C6H6 adsorbed on N/Ti-terminated TiN(100) by detailed balance with unit sticking on r2SCAN+rVV10//rev-vdW-DF2 (remark: the same calculation in rev-vdW-DF2 missed its lab check on binding energies) → log₁₀ of the desorption rate coefficient in s⁻¹ at 200 °C 7.6, log₁₀ of the desorption rate coefficient in s⁻¹ at 300 °C 8.9, log₁₀ of the desorption rate coefficient in s⁻¹ at 400 °C 9.7
2H-tungsten(IV) selenide, Zn interstitial defect by DD-RSH-CAM (remark: a further charge may be stable; a lower state may be missing; this method missed its lab check) → highest thermodynamically stable charge state 2 e, lowest stable defect charge state 0.00 e